* LaRh2Zn3 in P6/mmm, +2% uniaxial strain along [1-100]: PBEsol lowest optical phonon at the zone centre (negative if imaginary) 85.68 cm⁻¹
* KPN2 in Fd-3m, cubic: MACE-MPA-0 (machine-learned potential) lowest optical phonon at the zone centre (negative if imaginary) -199.7 cm⁻¹
* CaLa2Ir in R3m, rhombohedral, under an applied pressure of 6 GPa: PBEsol lowest optical phonon at the zone centre (negative if imaginary) 72.77 cm⁻¹
* CdGa2SiAs4 in I-42m, tetragonal: LDA lowest optical phonon at the zone centre (negative if imaginary) 60.52 cm⁻¹
* YAuSn in P63mc, hexagonal: PBEsol lowest optical phonon at the zone centre (negative if imaginary) 65.68 cm⁻¹
* Ta3Mo4 in R-3m: EAM (force field) lowest optical phonon at the zone centre (negative if imaginary) 111.3 cm⁻¹
* Fr2Ag3I2Br3 in C2/m: HSE06 lowest optical phonon at the zone centre (negative if imaginary) -39.52 cm⁻¹
* MgHf3N4 in Pm-3m, cubic: HSE06 lowest optical phonon at the zone centre (negative if imaginary) 143.8 cm⁻¹